HSE06 predicts that an In atom (bonded to 5 O at 2.04 to 2.47 Å and 1 F at 2.19 Å; bonded to the added F; at the interface) at an O vacancy with added 2 F (charge 0; 2.0 Å into the amorphous InGaZnO4 from the interface) in a stack of simulation model 2 of a non-crystalline SiO2 layer over non-crystalline InGaZnO4 (remark: one small model of the interface) has a q_In (IAO, ground state) of 1.30 e.